formula & space group & system & measured & functional & result \\
\hline
PaCsO$_3$ & Pm$\bar{3}$m & - & - & r2SCAN+rVV10 & formation energy per atom -3.36 eV atom⁻¹ \\
SrIBr (strontium bromoiodide) & Pnma & - & - & r2SCAN+rVV10 & volumetric mass density 4.93 g/cm3; energy relative to competing phases -30 meV atom⁻¹; cohesive energy (E$_{coh}$) 3.84 eV atom⁻¹ \\
Co$_3$ZrSi$_2$ & P6/mmm & ion: Cu, by: interstitial & - & the learned potential PET-MAD (on structures that it relaxed and DFT didn't) & Cu interstitial migration barrier (MLIP) 4.12 eV; ML-potential 3D percolation barrier for interstitial Cu migration 4.12 eV \\
GdNiSi & Pnma & - & - & r2SCAN & formation energy per atom -0.76 eV atom⁻¹ \\
GeTe (germanium monotelluride) & P2$_1$3 & - & GeTe (R3m): density 6.2 g/cm³ (approximate) & r2SCAN+D4 & volumetric mass density 5.88 g/cm3 \\
Nb$_4$TiSi$_3$ & I4/mcm & - & - & PBE & magnetic moment per atom 0.00 Bohr magnetons per atom \\
TaTlSe$_3$ & Pnma & - & - & r2SCAN & average volume per atom 26.7 A^3/atom \\
NaFe2CuAs2 & P4/nmm & - & - & r2SCAN & formation energy per atom -0.19 eV atom⁻¹ \\